In3AuAs4 (space group I-42m) by PET-OMAD-S (machine-learned potential) => ΔE_f 0.0 eV atom⁻¹
NbAs (space group I41md), -1% biaxial strain in the (110) plane by CHGNet 0.3.0 (machine-learned potential) => lowest zone-center optical phonon frequency (negative if imaginary) 77.87 cm⁻¹
MnNiCu2 (space group I4/mmm) by vdW-DF-cx => net magnetic moment μ 1.0 μB/atom
ZrMoN (space group P4/nmm) by r²SCAN => volume 13 Å3/atom
SrCaSc4O8 (space group F-43m) by AM05 => ⟨ε_∞⟩ 4.119, n_∞ (orientational average) 2.030, extraordinary minus ordinary refractive index 0.000
ZrScInAl (space group I4/mmm) by MS-B86bl => theoretical VBM–CBM gap 0.0 eV
GeSi4C4Sn (space group P3m1) by PBEsol => density of states within about 0.2 eV of the Fermi energy 0.136 states/eV per atom
PN2F5 (space group P1), pressure: 3 GPa by rVV10 => lowest zone-center optical phonon frequency (negative if imaginary) 49.07 cm⁻¹
B4N3P (space group P3m1) by r²SCAN => density of states within about 0.2 eV of the Fermi energy 0.043 states/eV per atom
AuCd-type NbPt, [010]–[001] shear strain: +5.4% by SG4 (remark: without LO-TO splitting) => top zone-centre optical mode 217 cm⁻¹
Pb4S3Se (space group Pmmn), cell parameters taken from Hg4S3Se by PET-OMat-S (machine-learned potential) (remark: without LO-TO splitting) => top zone-centre optical mode 221 cm⁻¹
LiAgAl2S4 (space group I-4) by PBEsol => ε(0) 8
Si2GeSn (space group P3m1), -2% (10-10) biaxial strain by GFN1-xTB (tight binding) => volume 24 Å3/atom
α-yttrium dicarbide, under uniaxial strain of +1% in the [110] direction by CHGNet 0.3.0 (machine-learned potential) => lowest zone-center optical phonon frequency (negative if imaginary) 151.3 cm⁻¹
Sc3Ga2N5 (space group C2/m), cell parameters taken from Sc3In2N5 by HISS => theoretical VBM–CBM gap 2.9 eV
Ta5Al (space group Cmmm) by r²SCAN => lowest zone-center optical phonon frequency (negative if imaginary) 70.46 cm⁻¹
MgPO3 (space group R-3) by LDA => effective mass of electrons 0.92 m₀
LiCuGa2Se4 (space group I-4), ε = +1.5% along [110], all other strain components zero by HSE06 => theoretical VBM–CBM gap 2.0 eV
Sb4S3SeTe2 (space group R3m), [11-20]–[1-100] shear strain: +1.8% by r2SCAN+D3(BJ)-ATM => theoretical VBM–CBM gap 0.2 eV
TiSi3C4 (space group P-4m2) by TASK => harmonic average of the effective mass of holes over crystal directions 0.555 m₀
HfNbTa2Ge2 (space group Cmcm) by HSE06 => volume 18 Å3/atom
Cd3Ag (space group Cmmm) by PBEsol => lowest zone-center optical phonon frequency (negative if imaginary) 56.52 cm⁻¹
SiGe9 (space group R3m) by r²SCAN => volume 23 Å3/atom
CsRbV2N4 (space group F-43m) by N12-SX => volume 18 Å3/atom
NbIr5 (space group Cmmm) by PBEsol => lowest zone-center optical phonon frequency (negative if imaginary) 121.1 cm⁻¹
TiGeO4 (space group I-4m2), -2% (001) biaxial strain by SCAN+rVV10 => volume 11 Å3/atom
BaPdO3 (space group P6_3mc), under uniaxial strain of -1.2% in the [11-20] direction by B3PW91 => theoretical VBM–CBM gap 3.6 eV
CdPb4Te5 (space group I4/mmm) by HSE06 => theoretical VBM–CBM gap 0.7 eV
Hf2TiSe4Te2 (space group C2/m) by r2SCAN+D3(BJ) (remark: without LO-TO splitting) => top zone-centre optical mode 265 cm⁻¹
Ti4WC4 (space group I4/m) by HSE06 => volume 11 Å3/atom
GaB3N3As (space group P3m1) by PET-OMAD-S (machine-learned potential) (remark: without LO-TO splitting) => top zone-centre optical mode 1083 cm⁻¹
LaIrAs (space group I4_1md) by vdW-DF-C09 => density of states within about 0.2 eV of the Fermi energy 0.585 states/eV per atom